First-principles data

HSE predicts that CuAgSiSSe2 in P21 has a theoretical density of 4.982 g/cc, a mean nearest-neighbor separation of 2.297 Å, a cell parameter a of 6.880 Å, a b-axis length of 6.317 Å, a lattice parameter c of 6.888 Å and an angle between the a and c axes of the conventional cell of 119.8 °.

HSE gives Ag4Sr2TeS3 in Amm2, #38 a theoretical density of 5.940 g/cc, a mean nearest-neighbor separation of 2.809 Å, a cell parameter a of 5.786 Å, a b-axis length of 5.724 Å, a lattice parameter c of 14.02 Å and an average bond length from Te to its 4 closest atoms of 2.847 Å.

r²SCAN+D3(BJ) gives Sn3GeP4 in C2/m, #12 a theoretical density of 4.518 g/cc, a mean nearest-neighbor separation of 2.435 Å, a cell parameter a of 13.32 Å, a b-axis length of 7.693 Å, a lattice parameter c of 9.101 Å and an angle between the a and c axes of the conventional cell of 119.4 °.

r²SCAN gives CoMg2Li9O3 in P-3m1, #164 a theoretical density of 1.860 g/cc, a mean nearest-neighbor separation of 2.148 Å, a cell parameter a of 5.753 Å, a lattice parameter c of 6.791 Å, an average bond length from Mg to its 12 closest atoms of 2.892 Å and an average bond length from Co to its 12 closest atoms of 2.766 Å.

r²SCAN+D3(BJ) predicts that Hf2SeS3 in Pm has a theoretical density of 6.297 g/cc, a mean nearest-neighbor separation of 2.558 Å, a cell parameter a of 6.335 Å, a b-axis length of 3.665 Å, a lattice parameter c of 12.27 Å and an angle between the a and c axes of the conventional cell of 99.89 °.

GGA-PBEsol predicts that Zn6Hg3CdS10 in Pm, #6 has a theoretical density of 5.501 g/cc, a mean nearest-neighbor separation of 2.361 Å, a cell parameter a of 6.771 Å, a b-axis length of 3.917 Å, a lattice parameter c of 16.40 Å and an angle between the a and c axes of the conventional cell of 97.94 °.

HSE predicts that ZnSrO2 in P3121, #152 has a theoretical density of 5.035 g/cc, a mean nearest-neighbor separation of 2.058 Å, a cell parameter a of 5.686 Å, a lattice parameter c of 6.537 Å and an average bond length from Sr to its 4 closest atoms of 2.479 Å.

r²SCAN predicts that MoVNbSi2 in Cmmm, #65 has a theoretical density of 6.814 g/cc, a mean nearest-neighbor separation of 2.471 Å, a cell parameter a of 9.069 Å, a b-axis length of 9.348 Å, a lattice parameter c of 3.403 Å and an average bond length from Nb to its 6 closest atoms of 2.619 Å.

r²SCAN gives HfTa4C2N2 in C2/m a theoretical density of 14.54 g/cc, a mean nearest-neighbor separation of 2.175 Å, a cell parameter a of 9.863 Å, a b-axis length of 4.446 Å, a lattice parameter c of 6.976 Å and an angle between the a and c axes of the conventional cell of 134.6 °.

r²SCAN gives WMoGe2Si2 in Amm2, #38 a theoretical density of 9.373 g/cc, a mean nearest-neighbor separation of 2.611 Å, a cell parameter a of 4.619 Å, a b-axis length of 13.86 Å, a lattice parameter c of 7.988 Å and an average bond length from W to its 10 closest atoms of 2.661 Å.

GGA-PBEsol gives Pt5Cr in Cm, #8 a theoretical density of 19.44 g/cc, a mean nearest-neighbor separation of 2.656 Å, a cell parameter a of 10.32 Å, a b-axis length of 2.730 Å, a lattice parameter c of 6.503 Å and an angle between the a and c axes of the conventional cell of 106.8 °.

r²SCAN predicts that Nb2CuLiSe6 in R3, #146 has a theoretical density of 5.618 g/cc, a mean nearest-neighbor separation of 2.494 Å, a cell parameter a of 6.448 Å, a lattice parameter c of 17.98 Å, an average bond length from Cu to its 6 closest atoms of 2.642 Å and an average bond length from Li to its 6 closest atoms of 2.669 Å.

r²SCAN predicts that AlWGe in I4mm, #107 has a theoretical density of 10.47 g/cc, a mean nearest-neighbor separation of 2.681 Å, an average bond length from Ge to its 10 closest atoms of 2.719 Å and an average bond length from Al to its 10 closest atoms of 2.733 Å.

r²SCAN predicts that Sr6AsPSb2 in Pmm2, #25 has a theoretical density of 4.136 g/cc, a mean nearest-neighbor separation of 3.149 Å, a cell parameter a of 4.755 Å, a b-axis length of 7.605 Å, a lattice parameter c of 9.715 Å and an average bond length from As to its 7 closest atoms of 3.162 Å.

r²SCAN gives SrBa3Sb4O14 in Amm2, #38 a theoretical density of 6.202 g/cc, a mean nearest-neighbor separation of 2.081 Å, a cell parameter a of 5.801 Å, a b-axis length of 4.038 Å, a lattice parameter c of 27.67 Å and an average bond length from Sr to its 6 closest atoms of 2.548 Å.

r²SCAN gives InAu6Cu2 in Immm, #71 a theoretical density of 15.73 g/cc, a mean nearest-neighbor separation of 2.753 Å, a cell parameter a of 3.672 Å, a b-axis length of 8.948 Å, an average bond length from Cu to its 12 closest atoms of 2.840 Å and an average bond length from Au to its 12 closest atoms of 2.892 Å.

r²SCAN predicts that Cd2Mg2Cs4SbAs3 in Fmm2, #42 has a theoretical density of 4.845 g/cc, a mean nearest-neighbor separation of 3.085 Å, a cell parameter a of 9.422 Å, a b-axis length of 9.460 Å, a lattice parameter c of 17.71 Å and an average bond length from As to its 4 closest atoms of 2.787 Å.

HSE gives FrK2Ag2AuBi2 in C2/m a theoretical density of 6.670 g/cc, a mean nearest-neighbor separation of 3.178 Å, a cell parameter a of 11.27 Å, a b-axis length of 6.381 Å, a lattice parameter c of 8.750 Å and an angle between the a and c axes of the conventional cell of 116.4 °.

r²SCAN predicts that PtIrBaS5O in P1, #1 has a theoretical density of 5.741 g/cc, a mean nearest-neighbor separation of 2.241 Å, a cell parameter a of 5.735 Å, a b-axis length of 5.742 Å, a lattice parameter c of 6.737 Å and an average bond length from O to its 2 closest atoms of 2.030 Å.

r²SCAN predicts that TiVO3 in R3c (remark: not the ground state) has a theoretical density of 4.692 g/cc, a mean nearest-neighbor separation of 1.944 Å, a cell parameter a of 5.046 Å, a lattice parameter c of 14.14 Å, an average bond length from V to its 6 closest atoms of 2.070 Å and an average bond length from Ti to its 6 closest atoms of 2.022 Å.

r²SCAN predicts that AuNb2Ta3 in Cmmm, #65 has a theoretical density of 14.47 g/cc, a mean nearest-neighbor separation of 2.801 Å, a cell parameter a of 4.634 Å, a b-axis length of 13.50 Å, a lattice parameter c of 3.398 Å and an average bond length from Nb to its 8 closest atoms of 2.833 Å.

r²SCAN predicts that Ag4SiGeS6 in P21 has a theoretical density of 4.601 g/cc, a mean nearest-neighbor separation of 2.284 Å, a cell parameter a of 6.659 Å, a b-axis length of 6.681 Å, a lattice parameter c of 11.76 Å and an angle between the a and c axes of the conventional cell of 91.88 °.

r²SCAN+D3(BJ) gives VCu2SeS3 in Cm, #8 a theoretical density of 4.030 g/cc, a mean nearest-neighbor separation of 2.209 Å, a cell parameter a of 7.559 Å, a b-axis length of 7.701 Å, a lattice parameter c of 5.004 Å and an angle between the a and c axes of the conventional cell of 92.07 °.

r²SCAN gives AuIr2Lu2YMg3 in Amm2, #38 a theoretical density of 9.879 g/cc, a mean nearest-neighbor separation of 2.801 Å, a cell parameter a of 4.004 Å, a b-axis length of 12.64 Å, a lattice parameter c of 7.259 Å and an average bond length from Y to its 11 closest atoms of 3.145 Å.